Simulation summary

PbZnTe2 (P3m1, no. 156), nanosheet, 2-layer-thick film
functional: r2SCAN+D3(BJ)
cleavage energy: 0.26 J/m²

CuZnBi (Cmcm, no. 63), nanosheet, 2-layer-thick film
functional: vdW-DF2
remark: doubtful: the k-mesh, or the interpolation on it, may be too coarse
cleavage energy: 0.26 J/m²